Calculated properties

formula & symmetry & case & theory & remark & result \\
\hline
elemental chlorine (Cl) & Cmce, orthorhombic & - & LDA & - & hole mass (harmonic mean over directions) 2.226 m_e \\
Al5SeP4 & R-3m & - & r²SCAN & - & calculated band gap 0.0 eV \\
MnPd5Si & P4/mmm & +1.2% biaxial strain in the (001) plane & PBEsol & - & density of states within about 0.2 eV of the Fermi level 0.344 states/eV per atom; spin polarisation near the Fermi level 19.23 %; largest spin moment on one atom 3.798 μB; magnetocrystalline anisotropy (positive for an easy axis) -0.034 meV/atom; magnetocrystalline anisotropy per volume (positive for an easy axis) -0.366 MJ/m³; orbital moment of the most magnetic element 0.013 μB \\
Cd2Zn2Se3Te & P3m1 & - & BEEF-vdW & - & volume 29 Å³ per atom \\
La₂GeBr₂ & P3̄m1, trigonal & - & LDA & doubtful: the gap is so narrow that the bands may be inverted & electron effective mass 0.28 electron masses \\
GaAl₃Zn₂Te₈ & C2, monoclinic & - & PET-OMAD-S (machine-learned potential) & - & lowest optical phonon at the zone centre (negative if imaginary) 35.26 cm⁻¹ \\
PdSrCl₆ & R3̄, rhombohedral & - & GLLB-SC & doubtful & hole mass (harmonic mean over directions) 3.373 m_e \\
LiMgPdSn-type AlCoFeTi & - & - & PBEsol & - & volume 12 Å³ per atom \\
Al₂Cu₆Ni₃Ir & P3m1, trigonal & - & PET-OMat-S (machine-learned potential) & - & elastic constant C11 282.8 GPa; elastic constant C12 129.8 GPa; elastic constant C13 86.67 GPa; elastic constant C33 321.9 GPa; elastic constant C44 34.91 GPa \\
Cu₂La₂S₅ & P4₂/m, tetragonal & - & MACE-MPA-0 (machine-learned potential) & - & formation energy -1.2 eV per atom \\
SrBaCl₄ & P4/mmm, tetragonal & (110)-plane biaxial strain: +1.6% & HSE06 & - & calculated band gap 6.3 eV \\
Bi2O2Te & I4/mmm & - & MS2 & - & density of states within about 0.2 eV of the Fermi level 0.058 states/eV per atom \\